DFT results

With MACE-MPA-0 (machine-learned potential), we obtain for Zn₂PtO₄ in Cmmm a shear modulus (VRH average) of 36.06 GPa, a VRH-averaged elastic modulus E of 97.88 GPa, a ν (Hill average) of 0.357, a polycrystalline P-wave velocity of 4.574 km/s, a transverse sound velocity vt of the polycrystalline aggregate of 2.157 km/s and a θD from elastic constants of 316.3 K.